At the r2SCAN level, monoclinic CoLa8Sn2 in C2/m, #12 shows a states at Fermi level with spin-orbit coupling of 0.80 per eV per atom.
At the r2SCAN level, rhombohedral Ca4N8Ta3Zr in R-3m, #166 shows a states at Fermi level with spin-orbit coupling of 0.27 per eV per atom and a cohesive energy with spin-orbit coupling of 6.19 eV/atom.
At the r2SCAN level, hexagonal Al3Ge2Hf3Mn in P-62m, #189 shows a states at Fermi level with spin-orbit coupling of 0.40 per eV per atom.
According to r2SCAN, orthorhombic Ir3La2Si5 in Ibam, #72 has a states at Fermi level with spin-orbit coupling of 0.34 per eV per atom and a cohesive energy with spin-orbit coupling of 6.02 eV/atom.
According to r2SCAN, orthorhombic Ca2Ga4Ir5 in Fmmm, #69 has a states at Fermi level with spin-orbit coupling of 0.70 per eV per atom.
According to r2SCAN, tetragonal Au2GeLa2Pd4 in I4/mmm, #139 has a states at Fermi level with spin-orbit coupling of 0.40 per eV per atom.
At the r2SCAN level, hexagonal As3Ir6SiSr in P-6m2, #187 shows a states at Fermi level with spin-orbit coupling of 0.39 per eV per atom.
According to r2SCAN, trigonal AsCHfTi in P-3m1, #164 has a states at Fermi level with spin-orbit coupling of 0.60 per eV per atom.
At the r2SCAN+rVV10 level, FrHgAmSe3 in Cmcm shows a states at Fermi level with spin-orbit coupling of 0.48 per eV per atom.
According to r2SCAN, Ra2OsO4 in I4/mmm has a states at Fermi level with spin-orbit coupling of 0.19 per eV per atom.
According to r2SCAN, orthorhombic AuBaSn2 in Cmcm, #63 has a states at Fermi level with spin-orbit coupling of 0.36 per eV per atom.
At the r2SCAN level, triclinic Au2Co2La5 in P-1, #2 shows a states at Fermi level with spin-orbit coupling of 0.75 per eV per atom.
At the r2SCAN level, tetragonal InPt2Sr5 in I4/mcm, #140 shows a states at Fermi level with spin-orbit coupling of 0.36 per eV per atom.
According to r2SCAN, MgHfNb2N4 in P2/m has a states at Fermi level with spin-orbit coupling of 0.34 per eV per atom and a cohesive energy with spin-orbit coupling of 6.37 eV/atom.
According to r2SCAN+rVV10, orthorhombic Se5Ta in Cmcm, #63 has a states at Fermi level with spin-orbit coupling of 0.24 per eV per atom.
According to r2SCAN+rVV10, orthorhombic CdHgSe2 in Pmn21, #31 has a states at Fermi level with spin-orbit coupling of 0.009 per eV per atom.
According to r2SCAN+rVV10, orthorhombic IrLa5Sb2 in Pnma, #62 has a states at Fermi level with spin-orbit coupling of 0.71 per eV per atom.
According to r2SCAN, tetragonal B2GeIr5Zn2 in P4/mbm, #127 has a states at Fermi level with spin-orbit coupling of 0.12 per eV per atom.
According to r2SCAN, NiAu4Sn10 in R-3m has a states at Fermi level with spin-orbit coupling of 0.42 per eV per atom.
According to r2SCAN, tetragonal Fe4Ge7Hf4 in I4/mmm, #139 has a states at Fermi level with spin-orbit coupling of 0.44 per eV per atom.
According to r2SCAN, tetragonal La2O2Sc4Sn3 in I4/mmm, #139 has a states at Fermi level with spin-orbit coupling of 0.33 per eV per atom.
At the r2SCAN+rVV10 level, triclinic Br5Hg5Sb2 in P-1, #2 shows a states at Fermi level with spin-orbit coupling of 0.12 per eV per atom.
According to r2SCAN, monoclinic Ca3Pd2Sn4 in C2/m, #12 has a states at Fermi level with spin-orbit coupling of 0.45 per eV per atom.
At the r2SCAN level, hexagonal AlMg14Sb in P-6m2, #187 shows a states at Fermi level with spin-orbit coupling of 0.34 per eV per atom.